Computed values

SrCuIn5 (I4mm) by r²SCAN => energy of formation -0.30 eV per atom
Mn2O3 (C2/c) by r2SCAN+U => energy of formation -1.96 eV per atom [experimental value: Mn2O3 (phase not stated): formation enthalpy = -959.8 kJ/mol (298 K)]
Au2Hf2O5 (C2) by r²SCAN => energy of formation -2.45 eV per atom
Ca3MoO5 (C2/m) by r²SCAN => energy of formation -2.85 eV per atom
BaCuScS3 (Cmcm) by r²SCAN => energy of formation -1.89 eV per atom
LiSrCuO2 (P-1) by r²SCAN => energy of formation -1.94 eV per atom
InGe3N5 (P2_1) by r²SCAN => energy of formation -0.02 eV per atom
FePd2Te2 (P2_1/m) by r²SCAN => energy of formation -0.26 eV per atom
Sc7Pd3H8 (P6_3mc) by r²SCAN => energy of formation -0.61 eV per atom
CdTh5Se4 (I4/m) by r2SCAN+rVV10 => energy of formation -1.37 eV per atom
La5YGe4 (P1) by r²SCAN => energy of formation -0.88 eV per atom
Ti8MnAl7 (I4/mmm) by GGA-PBEsol => energy of formation -0.35 eV per atom
Hf3V2O8 (P2/c) by HSE06 => energy of formation -3.22 eV per atom
ordered Mg0.6Cd0.4O (P6_3/mmc) by r²SCAN => energy of formation -2.17 eV per atom
V3In2Sn5 (C2/m) by r²SCAN => energy of formation -0.05 eV per atom
Na2Rh2Cd2B (I4/mmm) by r²SCAN => energy of formation -0.19 eV per atom
ZnScInSe4 (C2/c) by r2SCAN+rVV10 => energy of formation -1.13 eV per atom
CoZnPF (Pnma) by r2SCAN+rVV10 => energy of formation -0.93 eV per atom
Cu2Mo2Te5 (P312) by r2SCAN+rVV10 => energy of formation -0.20 eV per atom
Sr3VO5 (P4/nmm) by r2SCAN+U => energy of formation -3.00 eV per atom
NiTcO3 (R3c) by r2SCAN+U => energy of formation -1.52 eV per atom
Mg2Zn2NiO5 (R-3m) by r2SCAN+U => energy of formation -2.10 eV per atom
Tb6CrSbTe (P-6) by r²SCAN => energy of formation -0.67 eV per atom
KBiTc2O6 (R3) by r²SCAN => energy of formation -1.61 eV per atom
W4Ge3 (P6_3/mmc) by r²SCAN => energy of formation 0.34 eV per atom
V4C3 (R-3m) by r²SCAN => energy of formation -0.58 eV per atom
LiCo3C (Pm-3m) by r²SCAN => energy of formation 0.14 eV per atom
MgFe3O4 (Pmn2_1) by r2SCAN+U => energy of formation -1.79 eV per atom
W3C2 (Pnma) by r²SCAN => energy of formation 0.06 eV per atom
ScCr3Te6 (P-31c) by r2SCAN+rVV10 => energy of formation -0.67 eV per atom
MgHBO2 (C2) by r2SCAN+rVV10 => energy of formation -2.06 eV per atom
AgCu2PO4 (P2/c) by r2SCAN+rVV10 => energy of formation -1.27 eV per atom